amorphous SiO2 with 4.1 OH/nm², band of the umbrella of CH3 bonded to C (mixed with the wag of CH2 bonded to C and N; 2 modes per cell) at the reacting site after the step O-H* + SiMe3(NEt2) → O-SiMe2(NEt2)* + CH4, slab model with a cell area of 1.5 nm² | r²SCAN+rVV10 (remark: such values missed their lab check in r2SCAN+rVV10; one small patch, and a learned potential made the glass; the product may have lower forms) | harmonic wavenumber (intensity-weighted mean) 1390 cm-1